{"formula": "monoclinic K3BP2", "sg": "C2/c, monoclinic", "xc": "a fit to the RPA's screening (on r2SCAN's bands)", "range-separation parameter μ [Å⁻¹]": 1.14}
{"formula": "cubic CdRbBr3", "sg": "Pm-3m, cubic", "case": "start: HSE06", "xc": "derived from G0W0 from HSE06", "G0W0 correction to the HSE06 band gap [eV]": 1.22}
{"formula": "YMgB4", "sg": "Cmmm", "xc": "r2SCAN", "net magnetic moment μ [μ_B/atom]": 0.00}
{"formula": "tetragonal AgLiI2", "sg": "P4/nmm, tetragonal", "xc": "HSE06", "calculated energy band gap [eV]": 2.54}
{"formula": "ilmenite-type MnNiO3", "case": "transition: Curie", "xc": "r2SCAN+U fit to orders, Monte Carlo", "T_C (energy-mapping method) [K]": 244, "lab value": "Curie temperature 437 K (ilmenite)"}
{"formula": "hexagonal AlNaO2", "sg": "P6_3/mmc, hexagonal", "xc": "r2SCAN", "crystallographic density D_x [g/cm³]": 3.61, "cohesive energy per atom [eV per atom]": 5.36, "lab value": "AlNaO2 (β, Pna21): density 2.693 g/cm³"}
{"formula": "tetragonal CuY2O4", "sg": "I4/mmm, tetragonal", "xc": "r2SCAN", "formation energy [eV per atom]": -2.95}
{"formula": "tetragonal Ga2GeSe", "sg": "P-4m2, tetragonal", "xc": "r2SCAN", "calculated smallest direct gap [eV]": 0.48}
{"formula": "tetragonal GaHg2CsS4", "sg": "I-42m, tetragonal", "xc": "HSE06", "calculated smallest direct gap [eV]": 0.50}
{"formula": "monoclinic RhSrH7", "sg": "C2, monoclinic", "xc": "LDA", "net magnetic moment μ [μ_B/atom]": 0.00}
{"formula": "tetragonal Zn8Ir4Sr3", "sg": "I4/mmm, tetragonal", "xc": "r2SCAN+rVV10", "net magnetic moment μ [μ_B/atom]": 0.00}
{"formula": "Mg3Mn3Fe10As8", "sg": "P4mm", "xc": "r2SCAN", "max. atomic moment [Bohr magnetons]": 4.12, "magnetization [T]": 0.50, "unsigned degree of spin polarisation at E_F [%]": 32, "energy of the lowest non-ferromagnetic order relative to the ferromagnetic state [meV per magnetic atom]": -72.1}
{"formula": "cubic Al2IrTc", "sg": "Fm-3m, cubic", "xc": "r2SCAN", "formation energy [eV per atom]": -0.70}
{"formula": "tetragonal MnBaLiSb2", "sg": "I-4m2, tetragonal", "xc": "r2SCAN", "formation energy [eV per atom]": -0.81}
{"formula": "tetragonal PdRhNiMn5", "sg": "P4/mmm, tetragonal", "xc": "r2SCAN", "net magnetic moment μ [μ_B/atom]": 1.70}
{"formula": "monoclinic CuY2RbS6", "sg": "C2/m, monoclinic", "xc": "r2SCAN+rVV10", "net magnetic moment μ [μ_B/atom]": 0.00}